First-principles data

## C_Sn in free-standing monolayer 1T-SnS2
DFT-HSE06 results
remark: a further charge may be stable; a charge is only barely stable
most stable charge with Fermi level in mid gap: 0.00 e
highest stable charge: 2 e
lowest stable charge: -1 e

## wurtzite beryllia (space group P63mc), Be-site Li (Li_Be), energetically preferred configuration in each charge state
DFT-HSE06 results
remark: not checked against measurements
transition level above the valence band top at a hydrostatic volume change of -1.5% (0/-1): 0.874 eV
transition level above the valence band top at a hydrostatic volume change of +1.5% (0/-1): 0.894 eV
transition level above the valence band top at -2% biaxial strain in the (001) plane (0/-1): 0.756 eV
transition level above the valence band top at +2% biaxial strain in the (001) plane (0/-1): 0.897 eV
transition level above the valence band top at -1% strain under uniaxial stress along [100] in the most favourable orientation (0/-1): 0.865 eV
transition level above the valence band top at +1% strain under uniaxial stress along [100] in the most favourable orientation (0/-1): 0.885 eV

## zinc- and hafnium-codoped wurtzite GaN, with 4.17% and 4.17% of cation sites occupied, respectively, zero external stress, random alloy modelled by one Ga44Zn2Hf2N48 SQS
DFT (LDA) results
remark: not checked against measurements
longitudinal sound speed along c at open circuit: 7.70 km/s

## dissociation of adsorbed CH3C(CH2)N into adsorbed CH3C(CH)N and H on Mo(321)
rev-vdW-DF2 results
remark: not checked against measurements
reaction energy (each species adsorbed separately): -0.55 eV